Task: estimate the r2SCAN+U result for the FeMg₂NdO₆(0 1 0) surface [No. 7] (remark: 4f levels left out).
Answer: ionization potential 6.36 eV

Task: estimate the r2SCAN+DMFT at 600 K with a fixed double counting, paramagnetic result for Fe₂Mn₃Si₃ [No. 193] (double counting: fixed, kelvin: 600).
Answer: paramagnet's gap by DMFT 0.0 eV